- near-interface Hf_In in an a-HfO₂/a-In₂O₃ stack, 3.0 Å into the amorphous In2O3 from interface 1, at a site bonded to 6 O: HISS (remark: one site in one model; shallow levels aren't counted; includes a wider rearrangement of the stack) thermodynamically stable charge state with EF at the valence band maximum of amorphous In₂O₃ 3 e, q(EF = E_CBM), a-In₂O₃ 1 e